Calculated properties

Q: What does PBEsol give for SrZnC₂O₆ (No. 148)?
A: The Debye temperature (elastic) is 418.5 K.

Q: What does PET-OMAD-S (machine-learned potential) give for Ir (No. 166)?
A: The Debye temperature (elastic) is 415.1 K.
In the lab, Ir (Fm-3m) shows a Debye temperature of 420 K (calorimetric, limit T to 0 K).

Q: What does HSE06 give for HfCuAl₂ (No. 123)?
A: The Debye temperature (elastic) is 418.6 K.

Task: estimate the PBEsol result for SrMgSeTe (No. 160).
Answer: Debye temperature (elastic) 248.4 K

Task: estimate the PBEsol result for Mo₂AuC (No. 166).
Answer: Debye temperature (elastic) 395.2 K

Q: What does PBEsol give for HfZr₂TiN₄ (No. 47)?
A: The Debye temperature (elastic) is 651.7 K.

Task: estimate the MACE-MPA-0 (machine-learned potential) result for Mo2RuNi (Pmmm).
Answer: Debye temperature (elastic) 411.5 K

Q: What does PBEsol give for Ba₂In₂O₅ (No. 12)?
A: The Debye temperature (elastic) is 312.9 K.

Task: estimate the PBEsol result for In₄PAs₃ (No. 6).
Answer: Debye temperature (elastic) 244.9 K

Q: What does r2SCAN give for Ag₂O₃ (No. 43)?
A: The Debye temperature (elastic) is 337.9 K.

Q: What does PBEsol give for ZrTiPt₂Si₂ (No. 115)?
A: The Debye temperature (elastic) is 354.8 K.

Q: What does PBEsol give for BaCa₂Zn₂ (No. 65)?
A: The Debye temperature (elastic) is 196.8 K.

Q: What does HSE06 give for CdB₂SiO₆ (No. 148)?
A: The Debye temperature (elastic) is 670.5 K.

Q: What does HSE06 give for MgSc₂O₄ (No. 74)?
A: The Debye temperature (elastic) is 641.3 K.

Q: What does LDA give for BeCu₂GeS₄ (No. 121)?
A: The Debye temperature (elastic) is 421.0 K.

Q: What does vdW-DF-cx give for FeGaPb (No. 216) (remark: not the ground state)?
A: The Debye temperature (elastic) is 196.0 K.

Q: What does PBEsol give for K₂TeO₄ (No. 139)?
A: The Debye temperature (elastic) is 419.1 K.

Task: estimate the PBEsol result for LaPtPdIn (No. 160).
Answer: Debye temperature (elastic) 214.7 K

Task: estimate the PET-OMAD-S (machine-learned potential) result for BAl₃P₃As (No. 25).
Answer: Debye temperature (elastic) 505.8 K

Task: estimate the PBEsol result for Ta₅Ru (No. 12).
Answer: Debye temperature (elastic) 307.5 K

Task: estimate the PBEsol result for YRuAl₂ (No. 63).
Answer: Debye temperature (elastic) 316.3 K

Task: estimate the rev-vdW-DF2 result for GaAl3AsSb3 (Amm2).
Answer: Debye temperature (elastic) 283.0 K

Q: What does HSE06 give for RbBrCl2 (R-3m)?
A: The Debye temperature (elastic) is 117.7 K.

Q: What does PBEsol give for VMoN₂ (No. 38)?
A: The Debye temperature (elastic) is 877.8 K.

Q: What does PBEsol give for Zr₂In (No. 139)?
A: The Debye temperature (elastic) is 262.9 K.

Task: estimate the PBEsol result for InGaNSb (No. 31).
Answer: Debye temperature (elastic) 267.1 K

Task: estimate the vdW-DF3-opt2 result for RbTlHfF6 (P312).
Answer: Debye temperature (elastic) 142.6 K

Q: What does r2SCAN give for ScZrIn (No. 107)?
A: The Debye temperature (elastic) is 300.9 K.

Task: estimate the PET-MAD-S 1.6 (machine-learned potential) result for BaIn2Se2Te2 (Cccm).
Answer: Debye temperature (elastic) 149.8 K

Task: estimate the rev-vdW-DF2 result for ZnTl₂SiP₄ (No. 121).
Answer: Debye temperature (elastic) 283.9 K

Task: estimate the PBEsol result for Ag₂SiTe₃ (No. 14).
Answer: Debye temperature (elastic) 159.3 K

Task: estimate the HISS result for Ca₂PbSb₂ (No. 71).
Answer: Debye temperature (elastic) 215.7 K